With HSEsol, we obtain for BaGaZn3 (I4mm, no. 107) a density of states within about 0.4 eV of the Fermi level of 0.467 states/eV per atom, a shear modulus (Hill average) of 28.72 GPa, a Young's modulus (Hill average) of 72.58 GPa, an elastic constant C11 of 108.0 GPa, an elastic constant C12 of 10.19 GPa and an elastic constant C13 of 38.83 GPa.

Calculations on Ag4Ni (C2/m, no. 12) with LDA yield a density of states within about 0.4 eV of the Fermi level of 0.620 states/eV per atom.

Calculations on CrHf4N4TiZr2 (Imm2, no. 44) with PBEsol yield a density of states within about 0.4 eV of the Fermi level of 0.581 states/eV per atom, a spin polarisation near the Fermi level of 8.98 %, a highest zone-centre vibration of the computed cell of 591.2 cm⁻¹ and a largest spin moment on one atom of 0.562 μB.

With rev-vdW-DF2, we obtain for Ca4GaInIr2N2 (I4/mmm, no. 139) a density of states within about 0.4 eV of the Fermi level of 0.461 states/eV per atom and a highest zone-centre vibration of the computed cell of 867.4 cm⁻¹.